Relaxed structures from a DFT study of these cases:
- a 2-atom Zn cluster on bare RuO2(110)
- a single Zn adatom on bare RuO2(110)
- a 3-atom Zn cluster on bare RuO2(110)
- a 4-atom Zn cluster on bare RuO2(110)
- a 5-atom Zn cluster on bare RuO2(110)
- a 6-atom Zn cluster on bare RuO2(110)

They can include metastable forms and reference structures, such as a clean host or a free molecule. Learned potentials proposed many of the starting structures, and made any amorphous part.

A slab (O72Ru36Zn4, net moment 8.8 μB), relaxed in r2SCAN+rVV10 with the first 36 atoms held:
112
Lattice="11.253 0 0 -4.1649 10.4539 0 0 0 27.3" pbc="T T F"
O 0 0 2
O 8.684 1.742 2
O 6.114 3.484 2
O 3.544 5.227 2
O 0.975 6.969 2
O -1.595 8.711 2
O 2.367 0.725 3.229
Ru 4.342 0.871 3.229
Ru 9.968 0.871 3.229
O 6.316 1.017 3.229
O -0.202 2.467 3.229
Ru 1.772 2.613 3.229
Ru 7.399 2.613 3.229
O 3.747 2.759 3.229
O 8.481 4.21 3.229
Ru -0.797 4.356 3.229
Ru 4.829 4.356 3.229
O 1.177 4.502 3.229
O 5.912 5.952 3.229
Ru 2.259 6.098 3.229
Ru 7.886 6.098 3.229
O -1.393 6.244 3.229
O 3.342 7.694 3.229
Ru -0.31 7.84 3.229
Ru 5.316 7.84 3.229
O 7.291 7.986 3.229
O 0.772 9.437 3.229
Ru -2.88 9.582 3.229
Ru 2.747 9.582 3.229
O 4.721 9.728 3.229
O 0 0 4.457
O 8.684 1.742 4.457
O 6.114 3.484 4.457
O 3.544 5.227 4.457
O 0.975 6.969 4.457
O -1.595 8.711 4.457
O 4.336 0.875 5.099
O 1.768 2.616 5.101
O -0.799 4.355 5.102
O 7.888 6.096 5.104
O 5.318 7.828 5.104
O 2.75 9.582 5.099
Ru 3.053 1.746 6.322
Ru 0.485 3.486 6.328
Ru -2.082 5.227 6.328
Ru 6.593 6.967 6.337
Ru 4.036 8.703 6.327
Ru 1.466 10.45 6.314
O 1.975 0.145 6.383
O 6.712 1.595 6.374
Ru 8.685 1.738 6.423
O -0.594 1.888 6.383
O 4.141 3.338 6.384
Ru 6.116 3.481 6.417
O 8.09 3.628 6.385
O 1.566 5.081 6.38
Ru 3.54 5.226 6.415
O 5.517 5.368 6.391
O -1.001 6.824 6.379
Ru 0.973 6.969 6.421
O 2.946 7.114 6.38
O 7.681 8.566 6.382
Ru -1.596 8.71 6.415
O 0.378 8.855 6.379
O 5.116 10.304 6.377
Ru -4.165 10.453 6.419
O 4.341 0.879 7.542
O 2.748 9.589 7.521
O 1.768 2.62 7.574
O -0.794 4.361 7.574
O 7.893 6.103 7.573
O 5.329 7.84 7.566
O 8.691 1.741 8.345
O 3.531 5.207 8.342
O 0.013 0.005 8.357
O 6.128 3.481 8.361
O 0.954 6.968 8.353
O -1.611 8.697 8.354
Ru 4.317 0.894 9.392
Ru 1.756 2.626 9.428
Ru -0.791 4.362 9.424
Ru 7.906 6.09 9.429
Ru 2.733 9.585 9.418
O 3.347 7.7 9.484
Ru 5.346 7.853 9.501
O 0.747 9.48 9.528
O 2.366 0.76 9.615
Ru 9.984 0.864 9.624
O 6.287 1.025 9.553
O -0.207 2.489 9.643
Ru 7.405 2.61 9.633
O 3.717 2.763 9.615
O 8.509 4.208 9.632
Ru 4.83 4.35 9.634
O 5.947 5.948 9.589
Ru 2.268 6.105 9.593
Ru -0.321 7.869 9.637
O 4.737 9.716 9.555
O 1.171 4.513 9.659
O -1.382 6.234 9.662
O 7.297 7.958 9.66
Ru -2.879 9.582 9.692
O 6.106 3.479 10.742
O -1.577 8.754 10.8
O -4.157 10.438 10.79
O 3.608 5.274 10.899
O 1.071 7.161 10.918
O 8.611 1.608 10.963
Zn 7.695 0.113 11.602
Zn 4.564 6.75 11.682
Zn 2.098 8.532 11.711
Zn 3.212 7.539 13.732

A slab (O72Ru36Zn4, net moment 4.8 μB), relaxed in RPBE with the first 36 atoms held:
112
Lattice="11.253 0 0 -4.1649 10.4539 0 0 0 27.3" pbc="T T F"
O 0 0 2
O 8.684 1.742 2
O 6.114 3.484 2
O 3.544 5.227 2
O 0.975 6.969 2
O -1.595 8.711 2
O 2.367 0.725 3.229
Ru 4.342 0.871 3.229
Ru 9.968 0.871 3.229
O 6.316 1.017 3.229
O -0.202 2.467 3.229
Ru 1.772 2.613 3.229
Ru 7.399 2.613 3.229
O 3.747 2.759 3.229
O 8.481 4.21 3.229
Ru -0.797 4.356 3.229
Ru 4.829 4.356 3.229
O 1.177 4.502 3.229
O 5.912 5.952 3.229
Ru 2.259 6.098 3.229
Ru 7.886 6.098 3.229
O -1.393 6.244 3.229
O 3.342 7.694 3.229
Ru -0.31 7.84 3.229
Ru 5.316 7.84 3.229
O 7.291 7.986 3.229
O 0.772 9.437 3.229
Ru -2.88 9.582 3.229
Ru 2.747 9.582 3.229
O 4.721 9.728 3.229
O 0 0 4.457
O 8.684 1.742 4.457
O 6.114 3.484 4.457
O 3.544 5.227 4.457
O 0.975 6.969 4.457
O -1.595 8.711 4.457
O 4.333 0.873 5.143
O 1.769 2.613 5.147
O -0.799 4.354 5.146
O 7.881 6.094 5.15
O 5.319 7.829 5.149
O 2.746 9.575 5.144
O 6.711 1.596 6.423
Ru 3.05 1.744 6.393
O -0.599 1.883 6.44
Ru 0.486 3.484 6.394
O 8.087 3.623 6.44
O 1.568 5.083 6.438
Ru 9.169 5.225 6.391
O -1.001 6.825 6.429
Ru 6.596 6.966 6.403
O 2.945 7.108 6.449
Ru 4.035 8.703 6.396
O 0.372 8.853 6.436
O 5.116 10.306 6.432
Ru 1.462 10.451 6.378
Ru 11.247 0.001 6.479
O 1.965 0.134 6.46
Ru 8.683 1.737 6.456
O 4.144 3.346 6.456
Ru 6.12 3.477 6.478
Ru 3.537 5.225 6.486
O 5.51 5.36 6.467
Ru 0.968 6.969 6.458
O 7.685 8.573 6.45
Ru -1.597 8.705 6.482
O 4.339 0.875 7.631
O 2.75 9.586 7.63
O 1.762 2.621 7.665
O -0.794 4.358 7.661
O 7.896 6.095 7.661
O 5.323 7.847 7.655
O 8.679 1.727 8.413
O 0.946 6.96 8.41
O 6.137 3.462 8.458
O 3.521 5.208 8.469
O -1.611 8.678 8.463
O 7.077 10.452 8.459
Ru 4.316 0.877 9.522
Ru -0.794 4.347 9.548
Ru 1.741 2.62 9.57
Ru 7.912 6.071 9.566
O 3.333 7.688 9.627
Ru 5.32 7.822 9.624
Ru 2.722 9.575 9.574
O 2.364 0.753 9.709
O 6.278 1.005 9.699
O 3.71 2.742 9.725
Ru 4.846 4.333 9.738
O 5.948 5.94 9.692
O 0.757 9.464 9.67
O 4.705 9.697 9.721
Ru 9.915 0.882 9.789
O -0.22 2.485 9.759
Ru 7.442 2.561 9.792
O 8.515 4.2 9.756
O 1.159 4.499 9.78
Ru 2.215 6.127 9.756
O -1.378 6.207 9.791
Ru -0.269 7.823 9.796
O 7.28 7.932 9.76
Ru -2.896 9.57 9.768
O 6.135 3.452 10.857
O -1.572 8.718 10.865
O 7.058 10.452 10.876
O 3.574 5.28 10.979
O 1.065 7.112 11.214
O 8.617 1.63 11.258
Zn 7.684 0.102 11.914
Zn 4.504 6.798 11.995
Zn 2.214 8.443 12.019
Zn 2.719 7.241 14.445

A slab (O72Ru36Zn5, net moment 2 μB), relaxed in PBEsol with the first 36 atoms held:
113
Lattice="11.253 0 0 -4.1649 10.4539 0 0 0 27.3" pbc="T T F"
O 0 0 2
O 8.684 1.742 2
O 6.114 3.484 2
O 3.544 5.227 2
O 0.975 6.969 2
O -1.595 8.711 2
O 2.367 0.725 3.229
Ru 4.342 0.871 3.229
Ru 9.968 0.871 3.229
O 6.316 1.017 3.229
O -0.202 2.467 3.229
Ru 1.772 2.613 3.229
Ru 7.399 2.613 3.229
O 3.747 2.759 3.229
O 8.481 4.21 3.229
Ru -0.797 4.356 3.229
Ru 4.829 4.356 3.229
O 1.177 4.502 3.229
O 5.912 5.952 3.229
Ru 2.259 6.098 3.229
Ru 7.886 6.098 3.229
O -1.393 6.244 3.229
O 3.342 7.694 3.229
Ru -0.31 7.84 3.229
Ru 5.316 7.84 3.229
O 7.291 7.986 3.229
O 0.772 9.437 3.229
Ru -2.88 9.582 3.229
Ru 2.747 9.582 3.229
O 4.721 9.728 3.229
O 0 0 4.457
O 8.684 1.742 4.457
O 6.114 3.484 4.457
O 3.544 5.227 4.457
O 0.975 6.969 4.457
O -1.595 8.711 4.457
O 4.35 0.864 5.106
O 1.772 2.608 5.103
O -0.801 4.349 5.105
O 7.881 6.096 5.104
O 5.306 7.845 5.106
O 2.747 9.583 5.109
Ru 3.058 1.74 6.303
Ru 0.486 3.48 6.314
Ru 9.167 5.223 6.314
Ru 6.599 6.969 6.303
Ru 4.027 8.715 6.319
Ru 1.467 10.451 6.319
O 1.972 0.134 6.376
O 6.711 1.608 6.381
Ru 8.683 1.741 6.392
O -0.6 1.873 6.384
O 4.141 3.344 6.364
Ru 6.107 3.488 6.408
O 8.077 3.62 6.383
O 1.571 5.088 6.37
Ru 3.54 5.223 6.394
O 5.509 5.366 6.376
O -0.993 6.827 6.37
Ru 0.974 6.968 6.397
O 2.944 7.104 6.38
O 7.688 8.569 6.365
Ru -1.597 8.706 6.394
O 0.371 8.848 6.38
O 5.124 10.314 6.382
Ru -4.158 10.449 6.408
O 4.35 0.872 7.521
O 1.777 2.609 7.502
O -0.799 4.353 7.509
O 7.88 6.101 7.502
O 5.314 7.848 7.521
O 2.745 9.58 7.554
O 8.654 1.698 8.319
O 3.523 5.202 8.327
O 0.986 6.986 8.339
O -1.61 8.682 8.326
O 6.08 3.499 8.358
O -4.139 10.427 8.358
Ru 4.362 0.847 9.381
O -0.2 2.454 9.445
Ru 1.809 2.558 9.418
O 8.468 4.207 9.445
Ru -0.804 4.346 9.422
Ru 7.821 6.111 9.418
Ru 5.286 7.85 9.382
Ru 2.736 9.567 9.434
O 2.422 0.679 9.539
Ru 9.957 0.853 9.548
Ru 7.386 2.596 9.548
O 1.15 4.459 9.54
O 5.849 5.985 9.539
O -1.422 6.203 9.54
O 6.314 0.989 9.579
O 3.787 2.719 9.567
Ru 4.796 4.37 9.61
Ru 2.251 6.078 9.594
O 3.348 7.699 9.575
Ru -0.326 7.825 9.594
O 7.238 8.009 9.567
O 0.774 9.444 9.575
Ru -2.854 9.557 9.61
O 4.696 9.716 9.579
O 0.954 6.939 10.648
O 0.087 0.15 10.845
O 8.725 1.803 10.787
O 6.222 3.62 10.845
O 3.421 5.11 10.961
O -1.658 8.553 10.961
Zn 0.766 1.767 11.601
Zn 2.286 3.736 11.572
Zn 7.474 4.849 11.602
Zn -2.513 6.989 11.572
Zn 9.701 3.247 11.685

A slab (O72Ru36Zn5, net moment 3.3 μB), relaxed in PBEsol with the first 36 atoms held:
113
Lattice="11.253 0 0 -4.1649 10.4539 0 0 0 27.3" pbc="T T F"
O 0 0 2
O 8.684 1.742 2
O 6.114 3.484 2
O 3.544 5.227 2
O 0.975 6.969 2
O -1.595 8.711 2
O 2.367 0.725 3.229
Ru 4.342 0.871 3.229
Ru 9.968 0.871 3.229
O 6.316 1.017 3.229
O -0.202 2.467 3.229
Ru 1.772 2.613 3.229
Ru 7.399 2.613 3.229
O 3.747 2.759 3.229
O 8.481 4.21 3.229
Ru -0.797 4.356 3.229
Ru 4.829 4.356 3.229
O 1.177 4.502 3.229
O 5.912 5.952 3.229
Ru 2.259 6.098 3.229
Ru 7.886 6.098 3.229
O -1.393 6.244 3.229
O 3.342 7.694 3.229
Ru -0.31 7.84 3.229
Ru 5.316 7.84 3.229
O 7.291 7.986 3.229
O 0.772 9.437 3.229
Ru -2.88 9.582 3.229
Ru 2.747 9.582 3.229
O 4.721 9.728 3.229
O 0 0 4.457
O 8.684 1.742 4.457
O 6.114 3.484 4.457
O 3.544 5.227 4.457
O 0.975 6.969 4.457
O -1.595 8.711 4.457
O 4.352 0.866 5.105
O 1.773 2.61 5.103
O -0.801 4.351 5.105
O 7.883 6.097 5.103
O 5.308 7.848 5.105
O 2.749 9.586 5.109
Ru 5.634 -0.001 6.318
Ru 3.059 1.742 6.302
Ru 0.487 3.482 6.312
Ru 9.169 5.225 6.312
Ru 6.6 6.971 6.302
Ru 4.029 8.718 6.318
O 1.974 0.136 6.376
O 6.712 1.61 6.383
Ru 8.684 1.743 6.396
O -0.599 1.874 6.384
O 4.142 3.347 6.367
Ru 6.108 3.491 6.413
O 8.077 3.622 6.384
O 1.573 5.09 6.372
Ru 3.541 5.226 6.397
O 5.51 5.368 6.376
O -0.992 6.83 6.372
Ru 0.975 6.97 6.4
O 2.944 7.106 6.379
O 7.69 8.571 6.367
Ru -1.594 8.708 6.397
O 0.373 8.85 6.379
O 5.126 10.316 6.383
Ru -4.156 10.45 6.414
O 4.351 0.875 7.519
O 1.778 2.61 7.5
O -0.798 4.355 7.508
O 7.881 6.102 7.5
O 5.316 7.85 7.519
O 2.746 9.582 7.55
O 8.656 1.701 8.319
O 3.521 5.206 8.325
O 0.988 6.989 8.339
O -1.606 8.682 8.325
O 6.08 3.501 8.361
O -4.136 10.428 8.361
Ru 4.362 0.85 9.38
O -0.199 2.456 9.441
Ru 1.81 2.559 9.417
O 8.469 4.208 9.441
Ru -0.803 4.346 9.418
Ru 7.822 6.112 9.417
Ru 5.29 7.851 9.38
Ru 2.737 9.569 9.433
O 2.423 0.683 9.532
Ru 9.958 0.852 9.547
Ru 7.386 2.596 9.547
O 1.151 4.461 9.542
O 5.852 5.987 9.532
O -1.42 6.205 9.542
O 6.316 0.991 9.573
O 3.787 2.722 9.563
Ru 4.795 4.375 9.61
Ru 2.255 6.082 9.594
O 3.351 7.703 9.569
Ru -0.324 7.83 9.594
O 7.242 8.009 9.563
O 0.777 9.448 9.569
Ru -2.849 9.557 9.61
O 4.697 9.718 9.573
O 0.961 6.949 10.642
O 0.089 0.149 10.836
O 8.725 1.803 10.787
O 6.221 3.623 10.836
O 3.422 5.119 10.963
O -1.65 8.558 10.964
Zn 0.741 1.779 11.599
Zn 2.276 3.75 11.57
Zn 7.492 4.832 11.6
Zn -2.497 6.987 11.57
Zn 9.694 3.233 11.705

A slab (O72Ru36Zn5, net moment 2.2 μB), relaxed in PBEsol with the first 36 atoms held:
113
Lattice="11.253 0 0 -4.1649 10.4539 0 0 0 27.3" pbc="T T F"
O 0 0 2
O 8.684 1.742 2
O 6.114 3.484 2
O 3.544 5.227 2
O 0.975 6.969 2
O -1.595 8.711 2
O 2.367 0.725 3.229
Ru 4.342 0.871 3.229
Ru 9.968 0.871 3.229
O 6.316 1.017 3.229
O -0.202 2.467 3.229
Ru 1.772 2.613 3.229
Ru 7.399 2.613 3.229
O 3.747 2.759 3.229
O 8.481 4.21 3.229
Ru -0.797 4.356 3.229
Ru 4.829 4.356 3.229
O 1.177 4.502 3.229
O 5.912 5.952 3.229
Ru 2.259 6.098 3.229
Ru 7.886 6.098 3.229
O -1.393 6.244 3.229
O 3.342 7.694 3.229
Ru -0.31 7.84 3.229
Ru 5.316 7.84 3.229
O 7.291 7.986 3.229
O 0.772 9.437 3.229
Ru -2.88 9.582 3.229
Ru 2.747 9.582 3.229
O 4.721 9.728 3.229
O 0 0 4.457
O 8.684 1.742 4.457
O 6.114 3.484 4.457
O 3.544 5.227 4.457
O 0.975 6.969 4.457
O -1.595 8.711 4.457
O 4.348 0.872 5.116
O 1.777 2.616 5.111
O -0.794 4.359 5.108
O 7.887 6.102 5.108
O 5.316 7.846 5.111
O 2.745 9.589 5.116
Ru 5.63 0.005 6.341
Ru 3.067 1.742 6.325
Ru 0.491 3.489 6.316
Ru -2.079 5.231 6.316
Ru 6.604 6.974 6.316
Ru 4.028 8.721 6.326
Ru 0.004 0.004 6.393
O 1.976 0.139 6.374
O 6.717 1.608 6.381
Ru 8.685 1.748 6.394
O -0.598 1.883 6.369
O 4.152 3.35 6.377
Ru 6.118 3.488 6.393
O 8.086 3.627 6.365
O 1.579 5.095 6.373
Ru 3.547 5.231 6.393
O 5.515 5.368 6.369
O -0.991 6.836 6.37
Ru 0.976 6.975 6.395
O 2.942 7.113 6.375
O 7.693 8.579 6.373
Ru -1.59 8.715 6.394
O 0.378 8.855 6.378
O 5.12 10.324 6.378
O 1.776 2.619 7.528
O -0.797 4.364 7.535
O 7.893 6.101 7.535
O 5.32 7.846 7.528
O 4.337 0.883 7.551
O 2.759 9.583 7.551
O 0.007 0.008 8.323
O 8.701 1.753 8.317
O 6.117 3.504 8.316
O 3.55 5.236 8.323
O 0.982 6.968 8.318
O -1.599 8.719 8.317
Ru 1.762 2.635 9.398
Ru -0.801 4.373 9.4
Ru 7.903 6.101 9.399
Ru 5.341 7.839 9.398
Ru 4.345 0.883 9.51
O 6.33 1.036 9.513
O -0.195 2.507 9.545
O 1.156 4.501 9.546
O 5.946 5.973 9.546
O 7.298 7.966 9.546
O 0.774 9.438 9.515
Ru 2.758 9.59 9.511
O 2.369 0.773 9.561
Ru 9.978 0.875 9.57
Ru 7.41 2.631 9.554
O 3.717 2.761 9.559
O 8.495 4.231 9.563
Ru 4.83 4.365 9.571
Ru 2.272 6.109 9.572
O -1.393 6.244 9.566
O 3.386 7.712 9.56
Ru -0.308 7.845 9.557
Ru -2.873 9.598 9.573
O 4.735 9.702 9.558
O 0.007 0.009 10.638
O 3.55 5.236 10.638
O 8.679 1.673 10.835
O 6.05 3.453 10.837
O 1.055 7.025 10.839
O -1.572 8.808 10.841
Zn 7.541 0.496 11.771
Zn 5.374 1.959 11.769
Zn 1.727 8.516 11.774
Zn -0.435 9.986 11.774
Zn 5.637 0.013 13.157

A slab (O72Ru36Zn5, net moment 7.9 μB), relaxed in r2SCAN+rVV10 with the first 36 atoms held:
113
Lattice="11.253 0 0 -4.1649 10.4539 0 0 0 27.3" pbc="T T F"
O 0 0 2
O 8.684 1.742 2
O 6.114 3.484 2
O 3.544 5.227 2
O 0.975 6.969 2
O -1.595 8.711 2
O 2.367 0.725 3.229
Ru 4.342 0.871 3.229
Ru 9.968 0.871 3.229
O 6.316 1.017 3.229
O -0.202 2.467 3.229
Ru 1.772 2.613 3.229
Ru 7.399 2.613 3.229
O 3.747 2.759 3.229
O 8.481 4.21 3.229
Ru -0.797 4.356 3.229
Ru 4.829 4.356 3.229
O 1.177 4.502 3.229
O 5.912 5.952 3.229
Ru 2.259 6.098 3.229
Ru 7.886 6.098 3.229
O -1.393 6.244 3.229
O 3.342 7.694 3.229
Ru -0.31 7.84 3.229
Ru 5.316 7.84 3.229
O 7.291 7.986 3.229
O 0.772 9.437 3.229
Ru -2.88 9.582 3.229
Ru 2.747 9.582 3.229
O 4.721 9.728 3.229
O 0 0 4.457
O 8.684 1.742 4.457
O 6.114 3.484 4.457
O 3.544 5.227 4.457
O 0.975 6.969 4.457
O -1.595 8.711 4.457
O 4.348 0.861 5.1
O 1.772 2.61 5.097
O -0.801 4.35 5.1
O 7.883 6.096 5.097
O 5.305 7.842 5.1
O 2.745 9.58 5.103
Ru 3.056 1.742 6.313
Ru 0.484 3.481 6.324
Ru 9.169 5.222 6.324
Ru 6.601 6.968 6.313
Ru 4.027 8.711 6.33
Ru 1.464 10.449 6.33
O 1.975 0.144 6.385
O 6.705 1.596 6.389
Ru 8.682 1.739 6.416
O -0.597 1.883 6.39
O 4.138 3.336 6.374
Ru 6.109 3.486 6.428
O 8.084 3.627 6.389
O 1.568 5.08 6.381
Ru 3.543 5.221 6.424
O 5.517 5.372 6.384
O -1 6.821 6.381
Ru 0.972 6.965 6.418
O 2.947 7.11 6.395
O 7.682 8.563 6.374
Ru -1.6 8.707 6.424
O 0.376 8.854 6.395
O 5.115 10.304 6.389
Ru -4.161 10.449 6.428
O 1.777 2.619 7.522
O -0.795 4.359 7.543
O 7.889 6.104 7.522
O 4.347 0.87 7.554
O 5.314 7.845 7.554
O 2.744 9.579 7.588
O 8.658 1.704 8.344
O 6.085 3.489 8.372
O 3.532 5.203 8.358
O 0.981 6.978 8.369
O -1.612 8.691 8.358
O -4.149 10.428 8.372
Ru 4.369 0.847 9.405
Ru 1.807 2.566 9.415
Ru -0.802 4.349 9.447
Ru 7.829 6.112 9.415
Ru 5.284 7.856 9.405
Ru 2.737 9.568 9.448
O -0.198 2.45 9.481
O 8.464 4.207 9.481
O 2.417 0.682 9.579
Ru 9.954 0.857 9.601
Ru 7.391 2.595 9.601
O 3.788 2.723 9.605
Ru 4.812 4.362 9.64
O 1.162 4.47 9.586
O 5.853 5.981 9.579
Ru 2.25 6.091 9.642
O -1.416 6.219 9.586
O 3.341 7.693 9.642
Ru -0.313 7.828 9.642
O 7.242 8.011 9.605
O 0.771 9.435 9.642
Ru -2.868 9.569 9.64
O 6.318 1 9.658
O 4.705 9.723 9.658
O 0.942 6.921 10.759
O 0.086 0.167 10.93
O 8.732 1.813 10.883
O 6.237 3.626 10.93
O 3.415 5.109 10.985
O -1.657 8.548 10.984
Zn 0.802 1.759 11.644
Zn 2.26 3.763 11.602
Zn 7.452 4.881 11.644
Zn -2.48 6.977 11.602
Zn 9.701 3.241 11.745

A slab (O72Ru36Zn5, net moment 4.3 μB), relaxed in RPBE with the first 36 atoms held:
113
Lattice="11.253 0 0 -4.1649 10.4539 0 0 0 27.3" pbc="T T F"
O 0 0 2
O 8.684 1.742 2
O 6.114 3.484 2
O 3.544 5.227 2
O 0.975 6.969 2
O -1.595 8.711 2
O 2.367 0.725 3.229
Ru 4.342 0.871 3.229
Ru 9.968 0.871 3.229
O 6.316 1.017 3.229
O -0.202 2.467 3.229
Ru 1.772 2.613 3.229
Ru 7.399 2.613 3.229
O 3.747 2.759 3.229
O 8.481 4.21 3.229
Ru -0.797 4.356 3.229
Ru 4.829 4.356 3.229
O 1.177 4.502 3.229
O 5.912 5.952 3.229
Ru 2.259 6.098 3.229
Ru 7.886 6.098 3.229
O -1.393 6.244 3.229
O 3.342 7.694 3.229
Ru -0.31 7.84 3.229
Ru 5.316 7.84 3.229
O 7.291 7.986 3.229
O 0.772 9.437 3.229
Ru -2.88 9.582 3.229
Ru 2.747 9.582 3.229
O 4.721 9.728 3.229
O 0 0 4.457
O 8.684 1.742 4.457
O 6.114 3.484 4.457
O 3.544 5.227 4.457
O 0.975 6.969 4.457
O -1.595 8.711 4.457
O 4.35 0.867 5.143
O 1.77 2.608 5.143
O -0.803 4.347 5.143
O 7.882 6.094 5.143
O 5.309 7.846 5.143
O 2.75 9.587 5.146
O 1.976 0.138 6.446
Ru 3.057 1.742 6.382
O 4.138 3.343 6.434
Ru 0.486 3.479 6.395
O 1.568 5.086 6.438
Ru 9.167 5.223 6.395
O 5.51 5.371 6.447
O -0.995 6.824 6.438
Ru 6.601 6.968 6.382
O 2.944 7.109 6.447
O 7.688 8.566 6.433
Ru 4.028 8.717 6.395
O 0.376 8.85 6.447
Ru 1.468 10.452 6.395
O 6.709 1.607 6.456
Ru 8.682 1.741 6.473
O -0.597 1.875 6.461
Ru 6.105 3.491 6.491
O 8.077 3.624 6.461
Ru 3.538 5.226 6.463
Ru 0.974 6.968 6.476
Ru -1.593 8.705 6.462
O 5.124 10.312 6.455
Ru -4.156 10.448 6.49
O 4.351 0.874 7.642
O 1.778 2.609 7.633
O -0.796 4.357 7.634
O 7.88 6.102 7.633
O 5.316 7.85 7.642
O 2.745 9.58 7.677
O 8.658 1.703 8.442
O 3.515 5.206 8.432
O -1.604 8.677 8.431
O 6.073 3.498 8.48
O 0.98 6.978 8.464
O -4.136 10.421 8.479
Ru 4.361 0.85 9.53
Ru 5.288 7.85 9.53
O -0.205 2.45 9.62
Ru 1.797 2.562 9.589
O 8.466 4.201 9.619
Ru -0.81 4.337 9.573
Ru 7.829 6.102 9.589
Ru 2.735 9.565 9.591
O 2.421 0.68 9.705
Ru 9.963 0.855 9.72
Ru 7.387 2.602 9.719
O 3.78 2.723 9.74
O 1.147 4.456 9.724
O 5.85 5.985 9.704
O -1.425 6.199 9.725
O 7.244 8.002 9.74
O 6.316 0.994 9.758
Ru 4.777 4.38 9.778
Ru 2.259 6.064 9.772
O 3.35 7.695 9.751
Ru -0.342 7.828 9.773
O 0.77 9.446 9.751
Ru -2.837 9.543 9.778
O 4.7 9.721 9.758
O 0.959 6.948 10.844
O 8.72 1.795 10.998
O 0.089 0.113 11.075
O 6.188 3.608 11.074
O 3.434 5.131 11.217
O -1.643 8.573 11.22
Zn 0.822 1.692 11.916
Zn 2.351 3.7 11.884
Zn 7.383 4.872 11.916
Zn -2.572 7.036 11.884
Zn 9.68 3.212 12.072

A slab (O72Ru36Zn5, net moment 8 μB), relaxed in r2SCAN+rVV10 with the first 36 atoms held:
113
Lattice="11.253 0 0 -4.1649 10.4539 0 0 0 27.3" pbc="T T F"
O 0 0 2
O 8.684 1.742 2
O 6.114 3.484 2
O 3.544 5.227 2
O 0.975 6.969 2
O -1.595 8.711 2
O 2.367 0.725 3.229
Ru 4.342 0.871 3.229
Ru 9.968 0.871 3.229
O 6.316 1.017 3.229
O -0.202 2.467 3.229
Ru 1.772 2.613 3.229
Ru 7.399 2.613 3.229
O 3.747 2.759 3.229
O 8.481 4.21 3.229
Ru -0.797 4.356 3.229
Ru 4.829 4.356 3.229
O 1.177 4.502 3.229
O 5.912 5.952 3.229
Ru 2.259 6.098 3.229
Ru 7.886 6.098 3.229
O -1.393 6.244 3.229
O 3.342 7.694 3.229
Ru -0.31 7.84 3.229
Ru 5.316 7.84 3.229
O 7.291 7.986 3.229
O 0.772 9.437 3.229
Ru -2.88 9.582 3.229
Ru 2.747 9.582 3.229
O 4.721 9.728 3.229
O 0 0 4.457
O 8.684 1.742 4.457
O 6.114 3.484 4.457
O 3.544 5.227 4.457
O 0.975 6.969 4.457
O -1.595 8.711 4.457
O 4.346 0.868 5.111
O 1.777 2.61 5.104
O -0.795 4.354 5.1
O 7.884 6.099 5.1
O 5.312 7.843 5.104
O 2.742 9.585 5.111
Ru 3.067 1.735 6.341
Ru 0.491 3.482 6.325
Ru -2.082 5.226 6.323
Ru 6.597 6.971 6.325
Ru 4.021 8.718 6.34
Ru 0 -0.001 6.41
Ru 5.626 -0.001 6.354
O 1.976 0.143 6.386
O 6.709 1.596 6.386
Ru 8.682 1.744 6.412
O -0.595 1.887 6.381
O 4.142 3.338 6.385
Ru 6.116 3.483 6.412
O 8.089 3.631 6.374
O 1.571 5.08 6.38
Ru 3.544 5.226 6.41
O 5.518 5.373 6.381
O -1.001 6.821 6.374
Ru 0.972 6.97 6.412
O 2.946 7.115 6.386
O 7.683 8.566 6.38
Ru -1.593 8.709 6.412
O 0.379 8.857 6.386
O 5.113 10.31 6.385
O 4.336 0.875 7.585
O 1.776 2.611 7.563
O -0.799 4.356 7.563
O 7.887 6.097 7.563
O 5.313 7.842 7.562
O 2.752 9.578 7.583
O 0 0 8.349
O 8.692 1.75 8.337
O 6.119 3.496 8.337
O 3.543 5.226 8.349
O 0.969 6.957 8.337
O -1.604 8.702 8.337
Ru 1.76 2.621 9.421
Ru -0.8 4.357 9.414
Ru 7.888 6.095 9.414
Ru 5.328 7.831 9.419
Ru 4.336 0.874 9.519
Ru 2.752 9.579 9.518
O 2.357 0.748 9.605
Ru 9.974 0.87 9.619
O 6.323 1.027 9.57
O -0.207 2.487 9.604
Ru 7.409 2.628 9.583
O 3.721 2.76 9.605
O 8.489 4.22 9.619
Ru 4.826 4.362 9.619
O 1.157 4.497 9.604
O 5.931 5.955 9.602
Ru 2.262 6.092 9.62
O -1.4 6.232 9.62
O 3.367 7.693 9.603
Ru -0.321 7.824 9.584
O 7.294 7.965 9.602
O 0.764 9.425 9.571
Ru -2.887 9.582 9.619
O 4.731 9.704 9.603
O 3.544 5.227 10.728
O 7.087 10.453 10.728
O 8.686 1.68 10.899
O 6.058 3.468 10.898
O 1.032 6.989 10.899
O -1.601 8.768 10.898
Zn 7.574 0.509 11.828
Zn 5.389 2.006 11.834
Zn 1.71 8.455 11.827
Zn -0.49 9.93 11.834
Zn 5.621 0.003 13.084
